* a-In-Zn-O (cation ratio In:Zn = 2:1), O atom (bonded to 4 In at 2.17 to 2.36 Å), melt-quench model no. 8, without defects: HSE06 on r²SCAN geometries (remark: such values missed their lab check; a learned potential made the glass) quadrupole coupling C_Q of ¹⁷O 2.01 MHz
* a-Ta2O5 with OH coverage of 4.7 nm⁻², Al atom (in C2H6AlO; bonded to O and C, and to 2 O of the surface) of the adsorbed product of the step O-AlEt2* + H2O → O-AlEt(OH)* + C2H6 (earlier: AlEt3 monomer binds at O-H and loses Et as C2H6), adsorbed at a surface density of 0.79 × 10¹⁴ per cm²: HSE06 ΔSCF on r²SCAN+rVV10 geometries (remark: its lab check passed, but had no case like this; one small patch, and a learned potential made the glass; the surface is metastable, as it has a lower form; its calibration, in a metal, may not carry over; the product may have lower forms) core-level Al 2p3/2 binding energy (from the vacuum level of the adsorbate-free surface, calibrated to one measured line) 77.37 eV